First-principles data

Within PBE0-D3(BJ), the gas-phase reaction Fe(Me-amd)2 → Fe(Me-amd) + Me-amd (Me-amd: N,N'-dimethylacetamidinato) (remark: a ground state's spin is unsure) is found to have a shortest Fe-N distance to the leaving group in the reactant geometry of 2.034 angstrom, a maximum Fe–N bond distance to the dissociating ligand in the undissociated reactant of 2.037 angstrom, a summed Wiberg-Mayer bond order to the departing ligand of 0.69, a q_Bader(LG), reactant (LG = leaving group) of -0.66 e and a vertical electronic dissociation energy (unrelaxed fragments) of 418 kJ/mol.
Within PBE0-D3(BJ), the gas-phase reaction Fe(iPr-amd)3 → Fe(iPr-amd)2 + iPr-amd (iPr-amd: N,N'-diisopropylacetamidinato) (remark: a ground state's spin is unsure) is found to have a shortest Fe-N distance to the leaving group in the reactant geometry of 2.110 angstrom, a maximum Fe–N bond distance to the dissociating ligand in the undissociated reactant of 2.130 angstrom, a summed Wiberg-Mayer bond order to the departing ligand of 0.66, a q_Bader(LG), reactant (LG = leaving group) of -0.61 e and a vertical electronic dissociation energy (unrelaxed fragments) of 305 kJ/mol.